Crystal; System; Functional; Remark; Result
amorphous 2:1:3 indium-gallium-zinc oxide; "O atom (bonded to 1 In and 2 Zn; to 1 In and 3 Zn without the defect; 3.28 Å from the defect) at interstitial H (charge -1; as H on metal; nearest metals Zn at 1.7 Å, In at 1.9 Å, Zn at 2.9 Å, Zn at 3.4 Å and Ga at 3.5 Å)"; HSE06 on r²SCAN geometries; "such values missed their lab check; a learned potential made the glass; usually not the lowest form at this charge; includes a lasting rearrangement of the glass"; ¹⁷O QCC (C_Q) 3.71 MHz
amorphous InGaO_x (In/Ga = 1/1); "O atom (bonded to 3 Ga; 3.20 Å from the defect) at interstitial H (charge +1; as a hydroxyl; nearest metals Ga at 2.4 Å, Ga at 2.7 Å, In at 2.8 Å, In at 2.8 Å and In at 2.8 Å)"; DFT-r2SCAN; "such values missed their lab check; a learned potential made the glass"; "¹⁷O QCC (C_Q) 5.16 MHz; ηQ 0.58"
amorphous InGaO_x (In/Ga = 2/1); O atom (bonded to 3 In at 2.00 to 2.19 Å), defect-free, quenched sample 8; r²SCAN with semicore states; "such values missed their lab check; a learned potential made the glass"; ¹⁷O QCC (C_Q) 4.64 MHz
amorphous 1:2:1 indium-gallium-zinc oxide; "O atom (bonded to 1 In and 2 Ga; 2.95 Å from the defect) at an O vacancy (charge +2; the missing O was bonded to 2 Ga and 1 Zn; nearest metals Ga at 2.5 Å, Zn at 2.7 Å, Ga at 2.7 Å, Ga at 2.9 Å and Ga at 3.1 Å)"; HSE06 on r²SCAN geometries; "such values missed their lab check; a learned potential made the glass"; ¹⁷O QCC (C_Q) 4.89 MHz